First-principles data

Formula; Symmetry; System; Functional; Remark; Result
full-Heusler GaMnCo2; -; -; WC; -; μ_orb of the most magnetic element 0.027 μB
Ti2Sn3Se7Te3; P3m1; -; vdW-DF2; doubtful: it includes the strain energy of another functional's geometry; ΔEf -0.4 eV per atom
AlHf7C2N2; Pmm2; biaxially strained by +3% in the (001) plane; hybrid DFT (HSE06); -; D(E) averaged from about 0.4 eV below to about 0.4 eV above EF 0.356 states/eV per atom
MgSc4Co5; P4/mmm; -; optB88-vdW; doubtful: it includes the strain energy of another functional's geometry; ΔEf -0.3 eV per atom
Mn4P3; C2/m; at p = 12 GPa; hybrid DFT (HSE06); -; "D(E) averaged from about 0.4 eV below to about 0.4 eV above EF 0.306 states/eV per atom; spin polarization P close to the Fermi level -21.93 %; largest atomic spin magnetic moment 3.309 μB"
Al5CuRh4; P4/mmm; -; MACE-MPA-0 (machine-learned potential); -; ΔEf -0.9 eV per atom
Al2NiFe; P4/mmm; -; MS0; -; "D(E) averaged from about 0.2 eV below to about 0.2 eV above EF 0.358 states/eV per atom; average Fermi velocity 4.782 10⁵ m/s"
TiGeO4; C2/m; -; rigid-ion Morse (force field); -; cell volume per atom 11 A^3/atom